r²SCAN predicts that Mg2Cu2HfSiO8 in C2/m has a magnetization M of 0.14 μB per atom.
OFR2 predicts that As-site Ge in rock-salt indium monoarsenide (sublattice concentration 1/16) (remark: doubtful: it includes the strain energy of another functional's geometry) has a ΔE_sub of 0.70 eV.
r²SCAN+SOC gives V₄WRu in Cmmm an atomic volume of 13.6 Å³/atom.
WC predicts that a HfZrO(11-20) slab in P3m1 (8.1 Å thin film) has a WF of 2.47 eV.